Q: What does PET-OMAD-S+D3(BJ) (machine-learned potential) give for Lu2In2Se5S (space group Cm)?
A: The bulk modulus B$_0$ is 43 GPa.

Q: What does r2SCAN+SOC give for Pd$_8$Zr (space group I4/mmm)?
A: The computed bandgap is 0.00 eV.

Q: What does MS-B86bl give for CoV$_2$ (space group I4/mcm) (in the Ta$_2$Co lattice)?
A: The computed bandgap is 0.00 eV.

Task: estimate the rev-vdW-DF2 result for IrNaS$_2$ (space group P$\bar{3}$m1).
Answer: computed bandgap 1.03 eV

Task: estimate the HSE06 result for MgY2ZrN4 (space group I-42m).
Answer: elastic-constant Debye temperature T$_D$ 397.8 K

When unstrained Zn2GeO4 (R-3) is measured, the band gap is 4.9 eV (300 K).
Task: estimate the r2SCAN+rVV10 result for Zn$_2$GeO$_4$ (zinc germanate) (space group Pbam) (in the Zn$_2$SiO$_4$ lattice).
Answer: computed minimum direct band gap 2.727 eV

Task: estimate the rev-vdW-DF2 result for SnBr$_4$ (tin(IV) bromide) (space group P$\bar{4}$3m).
Answer: minimum optical phonon frequency ω$_{min}$ at the Γ point (imaginary modes negative) 50.05 cm⁻¹

Task: estimate the vdW-DF3-opt2 result for CdMg$_3$Te$_4$ (space group P$\bar{4}$3m).
Answer: mean atomic volume 34.1 Å³/atom

Task: estimate the PET-OMat-S (machine-learned potential) result for Tl$_2$Al$_2$SSe$_3$ (space group P3m1) (remark: without LO-TO splitting).
Answer: highest-frequency Γ mode without LO–TO splitting 375 cm⁻¹

Task: estimate the PBEsol result for TiZr$_2$HfO$_8$ (space group Pm) (remark: without LO-TO splitting).
Answer: highest-frequency Γ mode without LO–TO splitting 960 cm⁻¹

Task: estimate the mBEEF result for AcK$_2$SbTe$_4$ (space group P2/m).
Answer: computed bandgap 1.28 eV

Task: estimate the PBEsol result for ScYNaKTe$_4$ (space group P2/m).
Answer: E$_{form}$ -1.26 eV per atom

Task: estimate the SOGGA result for Ba$_3$Se$_2$Te (space group P$\bar{3}$m1).
Answer: E$_{form}$ -1.92 eV per atom

Q: What does PET-OMat-S (machine-learned potential) give for GaCo$_4$Y (space group F$\bar{4}$3m) (-2% uniaxial strain parallel to [001])?
A: The mean atomic volume is 13.8 Å³/atom.

Task: estimate the HSE06 result for SrPtO3 (space group Imma).
Answer: mean atomic volume 12.3 Å³/atom

Q: What does r²SCAN give for Mg2CuInSe4 (space group Cm) (remark: doubtful: the gap is so narrow that the bands may be inverted)?
A: The hole eff. mass (directional harmonic avg.) is 0.291 m_0.

Task: estimate the PBEsol result for Cd$_4$Se$_3$Te (space group R3m).
Answer: mean atomic volume 29.6 Å³/atom

Task: estimate the rVV10 result for ZrSc$_2$N$_2$ (space group R$\bar{3}$m).
Answer: elastic stiffness coefficient c$_{33}$ 250.4 GPa, elastic stiffness coefficient c$_{44}$ 8.57 GPa and ν$_H$ 0.357

Q: What does HSE06+D3(BJ) give for CuSiSO$_2$ (space group Pmc2$_1$) (pressurized to 4 GPa) (remark: doubtful: it relaxed to a cell whose proportions differ from the given one's by over 8%)?
A: The magnetization M is 0.20 Bohr magnetons per atom.

Q: What does AM05 give for RbSrSbCl6 (space group P312)?
A: The average electron effective mass is 1.42 m_0.

Task: estimate the SevenNet-0+D3(BJ) (machine-learned potential) result for CdThNAs (space group R$\bar{3}$m) (+1.5% uniaxial strain parallel to [11$\bar{2}$0]).
Answer: mean atomic volume 20.5 Å³/atom

Q: What does AM05 give for Zr$_4$GeSi (space group I422)?
A: The electronic density of states near the Fermi level (within about 0.2 eV) is 0.509 states/eV per atom.

Task: estimate the LDA result for SrInSn4 (space group C2/m).
Answer: mean atomic volume 27.6 Å³/atom

Task: estimate the HSE06 result for SrMgTi2SnO8 (space group Cm).
Answer: mean atomic volume 12.6 Å³/atom